At the PBEsol ΔSCF on r2SCAN+rVV10 geometries level, a C atom (in C2F3O2; bonded to 2 O and C) of reacted CF3COOH (split into C2F3O2 (on Si) and H (on O)) on dried a-SiO2 with strained, exposed Si atoms and 1.4 free OH groups per nm² (surface coverage 0.69 nm⁻²) (remark: its lab check passed, but had no case like this; one small patch, and a learned potential made the glass; the surface is metastable, as it has a lower form; other products may be lower; less sure, as electrons probably drifted into a level that the hole pulls down) shows a BE(C 1s) relative to E_vac of the surface prior to adsorption (single-line experimental calibration) of 295.52 eV. At the one-shot HSE06 on r2SCAN+rVV10 orbitals and geometries level, a free-standing (110) slab of polar orthorhombic (Pca21) HfO2 with 8 cation layers (top and bottom surfaces each losing 3 O per 36 Å² cell and gaining 2 F per O lost, polar direction c) (remark: not checked against measurements) shows a bulk energy of the parent phase with respect to monoclinic P21/c bulk of 71.9 meV per cation. At the PBE0-D3(BJ)//ωB97X-D3(BJ) level, gas-phase negative ion formation via e⁻ + RuS2 → RuS⁻ + S (remark: not checked against measurements; a ground state's spin is unsure) shows a 0 K thermochemical threshold energy of 2.03 eV. At the rev-vdW-DF2 level, an ordered monolayer of the alkyne C6H10 (R-C≡CH → RCC* + ½ H2, R = butyl) on bare Co(0001) (5.44 molecules per nm², 2 per cell) (remark: this kind of calculation missed its lab check; such tilts were far too large) shows an average inclination of the tails to the substrate normal of 24.5 °. According to r2SCAN, an O atom (neighbours Ga at 1.88 Å (which has 4 O), Ga at 1.95 Å (4 O), Ga at 2.02 Å (4 O); 1.68 Å from the defect) at an O vacancy (charge +2; the missing O was bonded to 1 In and 2 Ga; nearest metals Ga at 1.9 Å, Ga at 2.0 Å, In at 2.4 Å, Ga at 3.3 Å and Ga at 3.5 Å) in amorphous InGaZnO4 with a low mass density of 4.75 g cm⁻³ (remark: not checked against measurements; a learned potential made the glass; without the cell's charged background, about 0.2 eV higher per unit of positive charge; with the core hole its sign may differ) has an initial-state O 1s core-level binding energy shift relative to the O average in the defect-free film of 1.07 eV and a change in the atom's initial-state O 1s binding energy on introducing the defect of 1.08 eV. At the PBEsol ΔSCF on r2SCAN+rVV10 geometries level, a C atom (in C3H9Si; bonded to 3 H and Si; one of 3 alike) of reacted SiMe3F (split into C3H9Si (on Si) and F (on Si)) on adsorbate-free Si(100) with buckled Si-Si dimers in a p(2×2) arrangement (surface coverage 0.85 nm⁻²) (remark: not checked against measurements; other products may be lower) shows a core-level C 1s binding-energy shift (relative to C bonded to 3 H and Si in gaseous SiMe3F) of -1.12 eV. At the ωB97M-V/SMD//B3LYP-D4 with 12 explicit outer waters level, [Au(OH)2]- (solvent: water) (singlet state, linear geometry) shows an average total charge on the outer waters (IAO analysis) of -0.33 e. According to r2SCAN, an O atom (bonded to 1 In and 2 Ga; 2.97 Å from the defect) at an O vacancy holding one H (charge +1; as H on metal; the missing O was bonded to 2 In and 1 Ga; nearest metals Ga at 1.8 Å, In at 2.1 Å, In at 2.2 Å, Ga at 3.1 Å and Ga at 3.2 Å) in In-Ga-Zn oxide (amorphous, 1:3:2 metal atomic ratio) (remark: such values missed their lab check; a learned potential made the glass) has a ¹⁷O quadrupolar coupling constant C_Q of 5.74 MHz and an EFG asymmetry parameter η of 0.44. According to rev-vdW-DF2, the reaction SiN* → N* + Si* on Rh(111) has a N-Si separation at the saddle point for the dissociating bond of 2.22 angstrom, a TS imaginary mode frequency with a frozen slab (absolute value) of 175 cm-1, a net Bader charge on the adsorbate in the activated complex of 0.03 e and a ZPVE correction to the forward barrier height of -0.01 eV. According to RPBE-D3//r2SCAN+rVV10, octafluorocyclobutane adsorbed on bare anatase TiO2(101) (molecular adsorption, coverage 0.86 nm⁻²) (remark: not checked against measurements) has a ΔE_ads (negative means binding) of -0.24 eV. According to RPBE//rev-vdW-DF2, the decomposition of surface-bound CH3OH to surface-bound CH3O and H on Mo(110) with 10.7 coadsorbed F atoms per nm² (slab cell with a surface area of 1.12 nm²) (remark: not checked against measurements; the layer rearranges into a lower form than its reference; the layer has a lower arrangement that the search missed) has a reaction energy for separately adsorbed reactants and products of -1.37 eV. At the rev-vdW-DF2 level, a layer of adsorbed AlCl on aluminum-terminated Al3Ti (110) (slab cell with a surface area of 1.4 nm²) (remark: not checked against measurements; the surface itself rearranges) shows a ΔE_ads per adsorbate (mean, 8.6 nm^-2, negative = exothermic) of -1.89 eV and a ΔE_ads per adsorbate (mean, 11.4 nm^-2, negative = exothermic) of -1.67 eV. According to r2SCAN, interstitial Ru in amorphous W64B20N16 (atom relaxed after insertion at the largest voids, unweighted mean over sites) (remark: a learned potential made the glass) has a Bader charge of Ru at the saddle point of the lowest-barrier hop of -0.32 e, a V_Bader(Ru) at the lowest-barrier saddle point of 15.4 Å3, a magnetic moment of Ru at the saddle point of the jump with the lowest migration barrier of 0.0 Bohr magnetons and a Ru nearest-neighbor distance in the transition state of the easiest hop of 2.03 angstrom. According to rev-vdW-DF2, the decomposition of surface-bound CH2CO to surface-bound CHCO and hydrogen adatom on Pt(111) has a C-H separation at the saddle point for the dissociating bond of 1.49 angstrom, a TS imaginary mode frequency with a frozen slab (absolute value) of 774 cm-1, a net Bader charge on the adsorbate in the activated complex of -0.06 e and a ZPVE correction to the forward barrier height of -0.14 eV. At the r2SCAN + harmonic transition-state theory level, an O vacancy near the interface of amorphous HfO2 on amorphous InGa3Zn2O8 (6.3 Å into the amorphous InGa3Zn2O8 from interface 1, total charge +1, reaction: H in the O vacancy → the vacancy + H on a nearby anion) (remark: one path at one site in one model; the products have a lower arrangement; only H's modes are counted; no tunnelling; not checked against measurements) shows a hydrogen/deuterium rate ratio of the back reaction at 125 °C of 5.2 and a hydrogen/deuterium rate ratio of the back reaction at 400 °C of 2.8. At the HSE06 (relaxed in HSE06) level, nitrogen substituting for oxygen in amorphous indium gallium zinc oxide (In:Ga:Zn = 5:1:3) (O site, original bond lengths 1.99 Å (Zn), 2.05 Å (In), 2.09 Å (In)) (remark: a learned potential made the glass; not checked against measurements, and a related check on crystals missed; one site in one model) shows a reaction energy ΔE for V_O (charge 0) + ½N2 → filled site (charge -1) with E_F at the conduction band minimum (negative if favourable) of 1.86 eV and a reaction energy ΔE for V_O (charge +2) + ½N2 → filled site (charge -1) with E_F at the conduction band minimum (negative if favourable) of 1.78 eV. At the r2SCAN level, a Ga atom (bonded to 5 O; to 4 O without the defect; 3.91 Å from the defect) at an O vacancy (charge 0; the missing O was bonded to 3 Ga; nearest metals Ga at 1.4 Å, Ga at 1.6 Å, Ga at 2.1 Å, Ga at 2.8 Å and Ga at 3.4 Å) in In-Ga-Zn oxide (amorphous, 1:4:1 metal atomic ratio) (remark: not checked against measurements; a learned potential made the glass; with the core hole its sign may differ) shows an initial-state Ga 1s core-level binding energy shift relative to the Ga average in the defect-free film of 0.11 eV and a change in the atom's initial-state Ga 1s binding energy on introducing the defect of 0.21 eV. According to HSE06, CaNi2Si in P63/mmc (remark: not checked against measurements) has a ballistic conductance per unit area across the (0001) plane of 0.352 ×10¹⁵ S/m², a ballistic conductance per unit area across the (10-10) plane of 0.868 ×10¹⁵ S/m², a ballistic conductance per unit area across the (11-20) plane of 0.859 ×10¹⁵ S/m², a ballistic conductance per unit area across the (10-11) plane of 0.829 ×10¹⁵ S/m² and an average Sharvin conductance per unit area over all plane orientations of 0.725 ×10¹⁵ S/m². According to PBE0-D3(BJ)//ωB97X-D3(BJ), the dissociation of BCl(OH2) into B(OH2) and Cl in the gas phase (remark: not checked against measurements) has a D_0 of 5.03 eV. According to HSE06, a Cr interstitial defect (Cr_i) in alpha-stannous oxide in P4/nmm (remark: an unsure finite-size correction; a lower state may be missing; less sure for a partly filled d or f shell; this method missed its lab check) has a (+/0) charge transition level above the VBM of 0.30 eV and a (+/0) charge transition level below the CBM of 0.04 eV. At the ωB97M-V//r2SCAN+rVV10 level, the reaction Mg(PMe3)2* + 2 Cl* → Mg vacancy + MgCl2(PMe3)2(g) at a top Mg atom (originally bonded to 5 Cl) on MgCl2(10-14) (1.56 nm² cell) (remark: not checked against measurements; a state may be metastable) shows an energy to desorb the etch product of 2.77 eV. According to optB86b-vdW, a parallel bilayer of WS2 sliding from AbA BcB to AbA CaC stacking (at +2% biaxial strain, sites lettered from the bottom, anions in capitals) (remark: the same calculation in r2SCAN+rVV10 missed its lab check; sensitive to the choice of valence shells) has a domain wall width w_shear (FK model) of 4.00 nm. At the a collision-limit estimate on r2SCAN-D4//PBE0-D3(BJ) level, the gas-phase reaction HfCl3(NHMe) → HfCl3 + NHMe (remark: not checked against measurements) shows an upper bound on log10(k∞/s⁻¹) at 200 °C of -25.8, an upper bound on log10(k∞/s⁻¹) at 300 °C of -18.1 and an upper bound on log10(k∞/s⁻¹) at 400 °C of -12.7. According to PBEsol on HSE06 geometries, N at the C position neighboring O at the C position (NC–OC) in 4H-silicon carbide in P6_3mc (4H polytype, charge 0, spin 1/2, on the hexagonal site of C and the quasi-cubic site of C, about Cs symmetry, nucleus: Si with 3 C at 1.86 to 2.00 Å and 1 Si at 2.47 Å, 2.47 Å from the atom with the most spin) (remark: this charge is never the stable one) has a Voronoi spin population of the atom of 0.017 electrons. According to PBEsol + Boltzmann transport with a constant mean free path, ZnHf2 in I4/mmm (r2SCAN-relaxed structure) (remark: the same calculation in r2SCAN missed its lab check) has an ordinary Hall coefficient for B ∥ a and ω_cτ ≪ 1 at 295 K (R_H < 0 for electrons) of -3.81 ×10⁻¹⁰ m³/C, an ordinary part of the weak-field Hall coefficient at 295 K for H//c (R_H < 0 if electron-like) of -2.00 ×10⁻¹⁰ m³/C and a low-field ordinary Hall constant at 295 K, averaged over field directions (positive if hole-like) of -3.21 ×10⁻¹⁰ m³/C. At the PBEsol level, Ag_2 cluster on bare TaN(100) with a distorted cubic structure of the substrate (no reaction with the surface) (remark: the same calculation in r2SCAN+rVV10 missed its lab check; a soft, vacancy-free slab, unlike the real crystal) shows an energy of the heaped or upright form less the flat-lying form of 0.88 eV. At the B3LYP-D4/C-PCM with 12 explicit outer waters level, [Cu(C4H5NO4)(H2O)]- (solvent: water) (T-shaped, singlet, ligand bound by 1 amine N and 1 carboxyl O; ligand, in any protonation state: L-aspartate) shows a mean copper–amine nitrogen bond length of 1.954 angstrom, an average bond distance between Cu and the carboxyl O of the ligand of 2.557 angstrom, a ⟨r(Cu–OH2)⟩ of 1.942 angstrom, a no. of H-bonds donated to outer H₂O of 3 and a number of hydrogen bonds donated to the solute by outer-shell water molecules of 8. At the LAK + Landauer transport level, the O atom occupying a grain-boundary interstice in hcp Ru, asymmetric 86° boundary, (8 -9 1 5)/(4 -3 -1 -15) (ML-potential energy ranking 11 of 143 (1 = lowest energy), solute loading 0.97 atoms per nm²) (remark: the same calculation in r2SCAN missed its lab check on pure metals' clean boundaries) shows an excess specific resistance relative to the clean boundary of -0.009 fΩ m², an areal resistance of 0.813 fΩ m², a mean probability of electron backscattering into the (8 -9 1 5) grain for incidence from that grain of 54.2 %, a mean probability of electron backscattering into the (4 -3 -1 -15) grain for incidence from that grain of 60.2 % and a Landauer conductance divided by cross-sectional area of 0.7037 ×10¹⁵ S/m². At the LAK level, B2 CdAg (remark: not checked against measurements; the lattice has imaginary phonons at 295 K in one or more functionals) shows a ρ₀λ product (constant mean free path approximation) of 9.13 ×10⁻¹⁶ Ω m². According to PBEsol + dilute-defect thermodynamics, substitutional Al (Al_La) in the off-centre configuration in LaAl2 in Fd-3m (remark: not checked against measurements) has an E_f,eff (low T, stoichiometric composition) of 1.52 eV. According to RPBE//r2SCAN+rVV10, the reaction Ir* + 2 HCl(g) + PMe3(g) → IrCl2(PMe3)(g) + H2(g) at the added Ir atom (originally bonded to 3 Ir) on adatom-bearing Ir(111) (1.59 nm² slab cell) (remark: not checked against measurements; its electronic state is in doubt) has an overall reaction energy per removed atom of -1.15 eV. According to scalar-relativistic r2SCAN, an isolated pair of neutral Cl and Rh atoms (lowest electronic state found) has a highest occupied orbital eigenvalue ε_H at 0.6 Å of -5.90 eV, a highest occupied orbital eigenvalue ε_H at 0.7 Å of -6.39 eV, a highest occupied orbital eigenvalue ε_H at 0.8 Å of -5.50 eV, a highest occupied orbital eigenvalue ε_H at 0.9 Å of -5.09 eV, a highest occupied orbital eigenvalue ε_H at 1 Å of -5.02 eV and a highest occupied orbital eigenvalue ε_H at 1.1 Å of -4.92 eV.